Computed values

Formula, Space group, Case, Theory, Remark, Volume change ΔV [Å³ per solute atom]
hexagonal palladium silicide, -, dilute Ni dopant, r²SCAN, it replaces Pd, -4.4
Ir2La5, "C2/c, no. 15", dilute Ga dopant, r²SCAN, it replaces Ir, 6.8